Zr2Ni7 in C2/m | BEEF-vdW | computed band-gap energy: 0.0 eV
InCuY₄ (010) surface in P2₁/m, 13.9 Å thick film | HSE06 hybrid DFT | computed band-gap energy: 0.0 eV